crystal	space group	system	theory	result
tetragonal La2Pd4AuAs3	P-4m2	Mössbauer hyperfine parameters of 197Au	DFT (r2SCAN)	quadrupolar splitting for Au 1.40 mm/s; principal EFG component V_zz at the Au site 13.2 ×10²¹ V/m²; quadrupole asymmetry parameter for gold 0.00
tetragonal PdAg2Au	P4/mmm	Mössbauer hyperfine parameters of 197Au	DFT (r2SCAN)	quadrupolar splitting for Au 0.94 mm/s; principal EFG component V_zz at the Au site 8.84 ×10²¹ V/m²; quadrupole asymmetry parameter for gold 0.00
rhombohedral Sc4Ni3Au	R-3m	Mössbauer hyperfine parameters of 197Au	DFT (r2SCAN)	quadrupolar splitting for Au -0.35 mm/s; principal EFG component V_zz at the Au site -3.27 ×10²¹ V/m²; quadrupole asymmetry parameter for gold 0.00
tetragonal Sr2LaAu	P4mm	Mössbauer hyperfine parameters of 197Au	DFT (r2SCAN)	quadrupolar splitting for Au -0.37 mm/s; principal EFG component V_zz at the Au site -3.50 ×10²¹ V/m²; quadrupole asymmetry parameter for gold 0.00
rhombohedral LaCoIr2Ga4	R-3m	Mössbauer hyperfine parameters of 193Ir	DFT (r2SCAN)	quadrupolar splitting for Ir -0.14 mm/s
tetragonal Ba2IrGa7	P-4m2	Mössbauer hyperfine parameters of 193Ir	DFT (r2SCAN)	quadrupolar splitting for Ir 2.27 mm/s; principal EFG component V_zz at the Ir site 14.7 ×10²¹ V/m²; quadrupole asymmetry parameter for iridium 0.00
K5IrO6	C2/m	193Ir Mössbauer spectrum	DFT (r2SCAN)	quadrupolar splitting for Ir -3.30 mm/s; principal EFG component V_zz at the Ir site -21.3 ×10²¹ V/m²; quadrupole asymmetry parameter for iridium 0.17
tetragonal MgIr2Ga2	P4/mbm	Mössbauer hyperfine parameters of 193Ir	DFT (r2SCAN)	quadrupolar splitting for Ir 2.65 mm/s; principal EFG component V_zz at the Ir site 15.4 ×10²¹ V/m²; quadrupole asymmetry parameter for iridium 0.86
CaMg4Au	Pmma	197Au Mössbauer spectrum	DFT (r2SCAN)	quadrupolar splitting for Au -0.56 mm/s; principal EFG component V_zz at the Au site -5.01 ×10²¹ V/m²; quadrupole asymmetry parameter for gold 0.60
tetragonal La2IrZn7	P-4m2	Mössbauer hyperfine parameters of 193Ir	DFT (r2SCAN)	quadrupolar splitting for Ir 0.54 mm/s; principal EFG component V_zz at the Ir site 3.48 ×10²¹ V/m²; quadrupole asymmetry parameter for iridium 0.00
orthorhombic Cu3AuGe	Cmcm	Mössbauer hyperfine parameters of 197Au	DFT (r2SCAN)	quadrupolar splitting for Au 1.08 mm/s; principal EFG component V_zz at the Au site 9.00 ×10²¹ V/m²; quadrupole asymmetry parameter for gold 0.92
Sc2VAuN	P4/mmm	197Au Mössbauer spectrum	DFT (r2SCAN)	quadrupolar splitting for Au 1.34 mm/s; principal EFG component V_zz at the Au site 12.4 ×10²¹ V/m²; quadrupole asymmetry parameter for gold 0.30
rhombohedral Ir2AgSn4	R-3m	Mössbauer hyperfine parameters of 193Ir	DFT (r2SCAN)	quadrupolar splitting for Ir -0.83 mm/s; principal EFG component V_zz at the Ir site -5.39 ×10²¹ V/m²; quadrupole asymmetry parameter for iridium 0.00
orthorhombic Cu5AuZn7	Imm2	Mössbauer hyperfine parameters of 197Au	DFT (r2SCAN)	quadrupolar splitting for Au 0.45 mm/s; principal EFG component V_zz at the Au site 4.22 ×10²¹ V/m²; quadrupole asymmetry parameter for gold 0.04
tetragonal Ti2IrB2	P4/mbm	Mössbauer hyperfine parameters of 193Ir	DFT (r2SCAN)	quadrupolar splitting for Ir 3.30 mm/s; principal EFG component V_zz at the Ir site 21.4 ×10²¹ V/m²; quadrupole asymmetry parameter for iridium 0.00
hexagonal Zr6IrIn2	P-62m	Mössbauer hyperfine parameters of 193Ir	DFT (r2SCAN)	quadrupolar splitting for Ir 7.64 mm/s; principal EFG component V_zz at the Ir site 49.5 ×10²¹ V/m²; quadrupole asymmetry parameter for iridium 0.00
tetragonal NiRh4IrGa2	P4/mmm	Mössbauer hyperfine parameters of 193Ir	DFT (r2SCAN)	quadrupolar splitting for Ir -1.17 mm/s; principal EFG component V_zz at the Ir site -7.56 ×10²¹ V/m²; quadrupole asymmetry parameter for iridium 0.00
hexagonal La3Mg3Ir2Au	P-62m	Mössbauer hyperfine parameters of 193Ir	DFT (r2SCAN)	quadrupolar splitting for Ir 2.66 mm/s; principal EFG component V_zz at the Ir site 17.3 ×10²¹ V/m²; quadrupole asymmetry parameter for iridium 0.00
tetragonal CaAg3Au	I4mm	Mössbauer hyperfine parameters of 197Au	DFT (r2SCAN)	quadrupolar splitting for Au -3.16 mm/s; principal EFG component V_zz at the Au site -29.8 ×10²¹ V/m²; quadrupole asymmetry parameter for gold 0.00
orthorhombic Y2IrPtGa4	Amm2	Mössbauer hyperfine parameters of 193Ir	DFT (r2SCAN)	quadrupolar splitting for Ir 1.75 mm/s; principal EFG component V_zz at the Ir site 11.1 ×10²¹ V/m²; quadrupole asymmetry parameter for iridium 0.35
KMgAuSe2	Cmme	197Au Mössbauer spectrum	r²SCAN+rVV10	quadrupolar splitting for Au -5.31 mm/s; principal EFG component V_zz at the Au site -48.0 ×10²¹ V/m²; quadrupole asymmetry parameter for gold 0.51
cubic NaMgIrH6	P-43m	Mössbauer hyperfine parameters of 193Ir	DFT (r2SCAN)	quadrupolar splitting for Ir -0.43 mm/s; principal EFG component V_zz at the Ir site -2.80 ×10²¹ V/m²; quadrupole asymmetry parameter for iridium 0.00
MnIrZn4	Cmcm	193Ir Mössbauer spectrum	DFT (r2SCAN)	quadrupolar splitting for Ir -2.07 mm/s; principal EFG component V_zz at the Ir site -13.4 ×10²¹ V/m²; quadrupole asymmetry parameter for iridium 0.04
ScPd2Au	Pmmn	197Au Mössbauer spectrum	DFT (r2SCAN)	quadrupolar splitting for Au 1.55 mm/s; principal EFG component V_zz at the Au site 14.5 ×10²¹ V/m²; quadrupole asymmetry parameter for gold 0.14
hexagonal Mg2AuAl3	P6_3/mmc	Mössbauer hyperfine parameters of 197Au	DFT (r2SCAN)	quadrupolar splitting for Au -1.58 mm/s; principal EFG component V_zz at the Au site -14.9 ×10²¹ V/m²; quadrupole asymmetry parameter for gold 0.00
ScIr2Zn	P4/mmm	193Ir Mössbauer spectrum	DFT (r2SCAN)	quadrupolar splitting for Ir -0.51 mm/s; principal EFG component V_zz at the Ir site -3.32 ×10²¹ V/m²; quadrupole asymmetry parameter for iridium 0.00
orthorhombic BaYAuSi3	Fmmm	Mössbauer hyperfine parameters of 197Au	DFT (r2SCAN)	quadrupolar splitting for Au 2.20 mm/s; principal EFG component V_zz at the Au site 20.6 ×10²¹ V/m²; quadrupole asymmetry parameter for gold 0.16
Ca2IrPd3Sn4	P-4m2	193Ir Mössbauer spectrum	DFT (r2SCAN)	quadrupolar splitting for Ir -0.56 mm/s; principal EFG component V_zz at the Ir site -3.63 ×10²¹ V/m²; quadrupole asymmetry parameter for iridium 0.00
orthorhombic Ca2IrPtAl4	Amm2	Mössbauer hyperfine parameters of 193Ir	DFT (r2SCAN)	quadrupolar splitting for Ir 2.89 mm/s; principal EFG component V_zz at the Ir site 18.6 ×10²¹ V/m²; quadrupole asymmetry parameter for iridium 0.17
AuInZrS3	Cmcm	197Au Mössbauer spectrum	DFT (r2SCAN)	quadrupolar splitting for Au -3.01 mm/s; principal EFG component V_zz at the Au site -27.5 ×10²¹ V/m²; quadrupole asymmetry parameter for gold 0.44
Sr3Ni4Ir2As6	Immm	193Ir Mössbauer spectrum	DFT (r2SCAN)	quadrupolar splitting for Ir -1.43 mm/s; principal EFG component V_zz at the Ir site -8.39 ×10²¹ V/m²; quadrupole asymmetry parameter for iridium 0.83
tetragonal SrIr4Si2	P4_2/mnm	Mössbauer hyperfine parameters of 193Ir	DFT (r2SCAN)	quadrupolar splitting for Ir -2.15 mm/s; principal EFG component V_zz at the Ir site -14.0 ×10²¹ V/m²; quadrupole asymmetry parameter for iridium 0.00